DFT results

a vertical WSeTe/WSSe heterostructure of monolayers was studied in r²SCAN+rVV10, where its binding energy Eb equals 17.9 meV Å⁻², its interlayer separation equals 3.77 Å and its interlayer dipole step equals -0.0324 eV.